| formula | functional | lowest optical phonon frequency at Γ (imaginary shown as negative) [cm⁻¹] | average electronic part of the relative permittivity | static refractive index n(0) averaged over directions | Δn (ne − no) |
|---|---|---|---|---|---|
| double perovskite Cl₆Cs₂InNa | GGA-PBEsol | 21.11 | 2.972 | 1.724 | 0.000 |